Calculated properties

hydrogen-passivated silicon (001) 2×1 surface at +1.5% strain parallel to the surface, neutral Bi atom on Si's site, 2.44 nm² cell by r²SCAN+rVV10 → average distance from the bismuth atom in the uppermost atomic layer to the host atoms bonded to it 2.75 Å, average Bi–host bond length for Bi in the second atomic layer 2.73 Å, mean Bi–host bond length in the third atomic layer (between the dimer rows) 2.69 Å, mean Bi–host bond length at a layer-3 site under a dimer row 2.65 Å, mean Bi–host bond length in the fourth atomic layer (between the dimer rows) 2.69 Å, mean Bi–host bond length at a layer-4 site under a dimer row 2.62 Å